Simulation summary

We ran DFT-r2SCAN on the (11-20) surface of Zr2Ti2C3N (R-3m) (6.3 Å film) and found that its workfunction is 3.04 eV.

When La2Sc2Sb2P (I4/mmm) is calculated with HLE17, the density of states within about 0.2 eV of the Fermi energy is 2.359 states/eV per atom.

We ran r2SCAN+rVV10 on the (10-11) surface of RuNi2Cu2 (R-3m) (8.8 Å film) and found that its surface formation energy is 2.69 J m-2.

We ran DFT-PBEsol on a (110) slab of L21 DyAu₂In (d_slab = 9.8 Å) and found that its density of states within about 0.2 eV of the Fermi energy is 2.162 states/eV per atom, its spin polarization near the Fermi level is -75.44 % and its maximum atom-resolved spin moment is 4.664 μ_B.

We ran DFT-PBEsol on a neutral Si-on-Ge antisite (site 5 of 7) in Ge7Si4C (Cm) (36-atom cell, from the pure elements) and found that its E_f is -0.09 eV.

We ran DFT-r2SCAN on the (10-10) surface of Cr2Al (P-3m1) (10.5 Å film) (remark: doubtful) and found that its workfunction is 3.64 eV.

We ran DFT-PBEsol on the (010) surface of Pb4SSe3 (C2/m) (8.6 Å film) and found that its computed min. direct gap is 1.129 eV.

We ran DFT-HSE06 on a (010) slab of Pb₃CdSSe₃ (Cm) (d_slab = 6.3 Å) and found that its computed E_gap is 0.99 eV.

We ran vdW-DF3-opt2 on a neutral native As interstitial in ordered In₀.₅Ga₀.₅As₀.₅Sb₀.₅ (Pmm2) (supercell of 24 atoms) and found that its computed electronic gap between occupied and empty levels is 0.000 eV.

When a (101̄0) slab of TiCu₂ (P6₃/mmc) (d_slab = 4.2 Å) is calculated with DFT-HSE06, the density of states within about 0.2 eV of the Fermi energy is 0.417 states/eV per atom, the spin polarization near the Fermi level is -11.29 % and the maximum atom-resolved spin moment is 1.000 μ_B.

We ran DFT-r2SCAN on Sc₂HfZn₆ (P6/mmm) and found that its density of states within about 0.2 eV of the Fermi energy is 0.680 states/eV per atom.

We ran PET-OMat-S (machine-learned potential) on a (112̄0) slab of RuNi₃Cu₂ (P3m1) (d_slab = 3.8 Å) and found that its surface formation energy is 2.19 J m-2.

We ran rVV10 on Zn incorporated on the Ni sublattice in MgScNi₄ (F4̄3m) (1 out of 16) and found that its density of states within about 0.4 eV of the Fermi energy is 0.767 states/eV per atom.

When FeCuPt₃Pd₄ (Fmm2) is calculated with DFT-PBEsol, the average volume per atom is 14.1 Å³/atom.

We ran optB86b-vdW on a (101̄0) surface slab of CdO (cadmium oxide) (approx. thickness 13 Å, Te instead of the outermost O) and found that its density of states within about 0.2 eV of the Fermi energy is 0.116 states/eV per atom.

When a neutral native Zr interstitial in ordered Hf₀.₂₅Zr₀.₇₅ (Pmm2) (in the zirconium-rich limit, using a cell of 32 atoms) is calculated with DFT-HSE06 (remark: doubtful: it includes the strain energy of another functional's geometry), the E_f is 3.53 eV.